Calculated properties

At the TM level, Ga4V (Im-3m) (lattice fixed to that of MnGa4) shows a computed band gap of 0.00 eV.

At the PBEsol level, ZnMgPb2S4 (Pmm2) shows a computed band gap of 0.49 eV.

At the PBEsol+DMFT level, ScNbZr6 (P-6m2) shows a computed band gap of 0.00 eV.

At the HSE06 level, Ni4PtCoPd6 (Amm2) shows a computed band gap of 0.00 eV.

According to MN15, C12H14Cl4N4O2Pt (P-1) has a computed band gap of 4.71 eV.

According to LDA, ScGe2BiTe5 (P3m1) (-3% biaxial strain parallel to (0001)) has a computed band gap of 0.41 eV.

According to PBEsol, Al4RhCo3 (Im-3m) has a computed band gap of 0.00 eV.

At the HISS+SOC level, SbS (P63mc) shows a computed band gap of 0.00 eV.

According to PBEsol, Au5Mo3 (Pmm2) (lattice fixed to that of Mo3Pd5) has a computed band gap of 0.00 eV.

According to HISS, TiMnAgSe4 (C2/m) (lattice fixed to that of AgMnTiS4) has a computed band gap of 0.00 eV.

At the r2SCAN+D3(BJ) level, C8H4N2Se2 (P21/c) (at a pressure of 1 GPa) shows a computed band gap of 2.86 eV.

According to HSE06@PBE, Be2KBO3Br2 (R32) has a computed band gap of 6.02 eV.

At the HSE06 level, TaSb (P213) (lattice fixed to that of ScSb) shows a computed band gap of 0.00 eV.

At the r2SCAN level, Sr2Ca2AsBiO (I4mm) (+3% biaxial strain parallel to (110)) shows a computed band gap of 1.36 eV.

At the HISS level, BaCa2Zn11 (Immm) (+3.38% shear strain between [001] and [100]) shows a computed band gap of 0.00 eV.

At the HSE06 level, WZr2Ge6 (C222) shows a computed band gap of 0.00 eV.